The point defect As_O in ZnInGaO4 [R3m] (ordered model, (1 Ga + 3 Zn)-coordinated O site, neutral, 1 unpaired electron, 1e20 defects/cm³, averaged over directions) was studied in PBEsol (partly with r²SCAN force constants) + T-matrix and Boltzmann transport (remark: the same calculation in r2SCAN missed its lab check; leaves out scattering by the defect's spin or reorientation; the real, disordered material conducts heat much less well), where its lattice thermal conductivity at 300 K (with only the defect's mass change) equals 21.2 W/(m K) and its lattice thermal conductivity at 300 K (with only the defect's force-constant change) equals 13.9 W/(m K).
The point defect Cd_C in 4H-SiC (4H polytype, hexagonal (h) C site, neutral, 2 unpaired electrons, averaged over directions) was studied in HSE06 (partly with r²SCAN force constants) + T-matrix and Boltzmann transport (remark: the same calculation in r2SCAN missed its lab check; leaves out scattering by the defect's spin or reorientation; rough, as it's largely extrapolated to long waves; from a small supercell, whose images affect the defect strongly), where its lattice thermal conductivity at 300 K (1e21 defects/cm³) equals 37.0 W/(m K).
Interstitial Ta in wurtzite GaN [P63mc] (charge +3, no free-carrier scattering, 1e20 defects/cm³, averaged over directions) was studied in HSE06 (partly with r²SCAN force constants) + T-matrix and Boltzmann transport (remark: the same calculation in r2SCAN missed its lab check on dopants that give free carriers; the defect's scattering is probably a little low; rough, as a distortion around the defect is nearly unstable), where its lattice thermal conductivity at 300 K (with only the defect's force-constant change, as if it had no mass) equals 47.3 W/(m K).
The point defect Ir_Si in β-Si3N4 (charge +1, no free-carrier scattering, 1e20 defects/cm³, averaged over directions) was studied in r²SCAN + T-matrix and Boltzmann transport (remark: this method missed its lab check on dopants that give free carriers; this method makes the pure crystal's conductivity far too high), where its lattice thermal conductivity at 300 K (with only the defect's mass change) equals 66.9 W/(m K).
The point defect Cd_In in InAs (charge -1, no free-carrier scattering, 1e20 defects/cm³) was studied in PBEsol (partly with r²SCAN force constants) + T-matrix and Boltzmann transport (remark: the same calculation in r2SCAN missed its lab check on dopants that give free carriers; the defect's scattering is probably a little low; the host's gap nearly or wholly closes in this functional), where its lattice thermal conductivity at 300 K (free paths limited by boundaries to 20 nm) equals 2.94 W/(m K), its lattice thermal conductivity at 300 K (free paths limited by boundaries to 100 nm) equals 6.06 W/(m K) and its lattice thermal conductivity at 300 K (free paths limited by boundaries to 1000 nm) equals 11.8 W/(m K).
The point defect Si_i in beta-Ga2O3 (charge +4, no free-carrier scattering, averaged over directions) was studied in HSE06 (partly with r²SCAN force constants) + T-matrix and Boltzmann transport (remark: the same calculation in r2SCAN missed its lab check on dopants that give free carriers; the defect's scattering is probably a little low; rough, as a distortion around the defect is nearly unstable), where its lattice thermal conductivity at 300 K (1e17 defects/cm³) equals 16.2 W/(m K), its lattice thermal conductivity at 300 K (1e18 defects/cm³) equals 15.8 W/(m K), its lattice thermal conductivity at 300 K (1e19 defects/cm³) equals 13.9 W/(m K), its lattice thermal conductivity at 300 K (1e20 defects/cm³) equals 8.31 W/(m K) and its lattice thermal conductivity at 300 K (1e21 defects/cm³) equals 3.43 W/(m K).
Within r²SCAN + T-matrix and Boltzmann transport, the point defect N_Te in ZnTe (charge -1, no free-carrier scattering, 1e20 defects/cm³) (remark: this method missed its lab check on dopants that give free carriers; the defect's scattering is probably a little low) is found to have a lattice thermal conductivity at 300 K (free paths limited by boundaries to 20 nm) of 2.34 W/(m K), a lattice thermal conductivity at 300 K (free paths limited by boundaries to 100 nm) of 4.60 W/(m K) and a lattice thermal conductivity at 300 K (free paths limited by boundaries to 1000 nm) of 8.86 W/(m K).
Within HSE06 (partly with r²SCAN force constants) + T-matrix and Boltzmann transport, the point defect As_i in AlN (neutral, 1 unpaired electron, 1e20 defects/cm³) (remark: the same calculation in r2SCAN missed its lab check; leaves out scattering by the defect's spin or reorientation) is found to have a lattice thermal conductivity at 300 K (perpendicular to c) of 98.9 W/(m K) and a lattice thermal conductivity at 300 K (along c) of 103 W/(m K).